Compound	Symmetry	Case	Method	Remark	Electron affinity (EA) [eV]	experiment
CdSe	Pmmn, No. 59	(100) slab, 4.3 Å film	DFT-PBEsol	-	3.93	CdSe (hexagonal, P63mc): electron affinity = 4.95 eV
CsI2Br	Pnma, No. 62	(010) slab, 13.1 Å film	PBEsol+D3(BJ)	-	3.90	-
CsPdBr3	C2/m, No. 12	(010) slab, 10.7 Å film	DFT-PBEsol	-	4.65	-
CaP4	P21/c, No. 14	(010) slab, 12.9 Å film	DFT-HSE06	-	3.41	-
LaH2I	R-3m, No. 166	two-dimensional crystal, 2 layers	HSE06+D3	-	3.43	-
VMoF6	R-3, No. 148	(10-10) slab, 4.5 Å film	DFT-r2SCAN	-	5.98	-
Pb2Sn2SeTe3	R-3m	(10-10) surface, 5.1 Å film	DFT-HSE06	-	3.98	-
NpBr3	P63/m	(0001) surface, 4.4 Å film	PBEsol+SOC	-	4.52	-
MgCd4O5	-	film, in (001) orientation,, about 9 Å thick, with Hg for the outermost Cd	DFT-r2SCAN	-	5.08	-
PbAt2	R-3m, No. 166	two-dimensional crystal, 2 layers	TASK	-	2.95	-
SrSiV2O8	P-3, No. 147	(10-10) slab, 9.2 Å film	DFT-r2SCAN	-	5.54	-
BiSbSeTe2	R-3m, No. 166	two-dimensional crystal, 1 layer	r2SCAN+D3(BJ)	doubtful	4.31	-
LiMgCl2Br	P21/m, No. 11	(001) slab, 9.0 Å film	DFT-r2SCAN	-	2.60	-
YHBrI	-	two-dimensional crystal	r2SCAN+rVV10	doubtful	2.56	-
SrPdF6	R-3m, No. 166	(11-20) slab, 14.5 Å film	r2SCAN+rVV10	-	6.65	-
anatase (TiO2)	-	(101) slab, 10.5 Å film	DFT-HSE06	-	4.39	TiO2 (anatase, I41/amd): electron affinity = 4.2 eV
Ti2Se3	R-3c	(10-11) surface, 10.3 Å film	DFT-HSE06	-	4.81	-
Ca2MgS3	Immm, No. 71	(001) slab, 11.6 Å film	r2SCAN+D3(BJ)	-	1.48	-
CaTlTeI	-	sheet	DFT-HSE06	doubtful	3.46	-
Rb2PdP2	Cmcm, No. 63	(100) slab, 6.5 Å film	DFT-PBEsol	-	0.86	-
GaBiTe2	R-3m, No. 166	(10-10) slab, 5.1 Å film	HISS	-	4.34	-
Cd4HgS4Te	Cm, No. 8	(010) slab, 8.4 Å film	DFT-HSE06	-	3.97	-
SiN2	Pa-3	(110) surface, 7.9 Å film	DFT-HSE06	-	4.46	-
GaTaO4	Pnc2	(110) surface, 8.5 Å film	OFR2	-	4.69	-
RaRhF6	R-3m, No. 166	(11-20) slab, 11.4 Å film	DFT-HSE06	-	6.99	-
MgCdS2	R3m, No. 160	(11-20) slab, 8.1 Å film	DFT-HSE06	-	3.49	-
Ag2InGaTe4	I-42m, No. 121	(100) slab, 15.7 Å film	r2SCAN+D3(BJ)-ATM	-	4.05	-
LuVO4	-	(001) film, about 8 Å thick (on the ordered crystal's own axes)	HSE12s	-	4.51	-
Y2LuScO6	P21/c, No. 14	(010) slab, 10.9 Å film	HSE03	-	1.81	-
InGa4PAs4	Imm2	(010) surface, 4.0 Å film	DFT-r2SCAN	-	3.68	-
Sr3SSe2	Immm, No. 71	(010) slab, 12.3 Å film	WC	-	1.80	-
NbOBr2	-	In_Nb defect in a sheet, 1 in 8	DFT-r2SCAN	-	5.16	-